G0W0 from r2SCAN predicts that In3AgK2Se6 (C2/c) (on the r2SCAN+rVV10 structure) has a theoretical E_g of 2.52 eV.
revPBE predicts that Pb2Nb2O3(SeO3)4 (C2/c) has a lattice parameter a of 27.175 angstrom, a unit cell dimension b of 7.382 angstrom, a lattice constant c of 8.043 angstrom and a β angle of 94.36 degrees.
rVV10 predicts that hexagonal CrSi2 has a lattice parameter a of 4.419 angstrom and a lattice constant c of 6.373 angstrom. Experimentally, it has a = 4.42 Å (γ hP9).
r2SCAN0 gives ZrSiO4 (I41/amd) a theoretical min. direct gap of 8.02 eV.